1. ordered Mg0.5Cd0.5Se (110) surface in I-42d, 12.7 Å thick film: GGA-PBEsol surface energy 0.42 J/m²
2. InGaNSb in P3m1, (11-20) surface, 5.8 Å film: RPBE+D3 (remark: doubtful: it includes the strain energy of another functional's geometry) surface energy 0.41 J/m²
3. thortveitite (Sc2Si2O7) in C2/m, (110) surface, 10.1 Å thick film: CHGNet 0.3.0+D3(BJ) (machine-learned potential) surface energy 0.92 J/m²
4. AgCuPdSn intermetallic in Pmn2_1, (100) surface, 6.8 Å thick film: GGA-PBE (remark: doubtful: it includes the strain energy of another functional's geometry) surface energy 0.72 J/m²
5. BaScO2I in Cmcm, (100) surface, 9.1 Å film: SevenNet-l3i5+D3(BJ) (machine-learned potential) surface energy 1.11 J/m²
6. ordered Hf0.5Ti1.5N (010) surface in Amm2, 3.5 Å thick film: GGA-PBEsol surface energy 2.41 J/m²
7. C1 Hf1 N1 Nb1 (11-20) surface in R3m, 7.9 Å thick film: PET-OMAD-S (machine-learned potential) surface energy 3.07 J/m²
8. phi-AgIn2 (101) surface in I4/mcm, 11.1 Å thick film: PET-MAD-S 1.6 (machine-learned potential) surface energy 0.56 J/m²